Calculated properties

Crystal & Space group & Case & Theory & Lowest zone-centre optic mode frequency (negative when imaginary) [cm^-1] \\
\hline
cubic RuSi & P2$_{1}$3, no. 198 & on the lattice of CoSi & DFT-PBEsol & 210.5 \\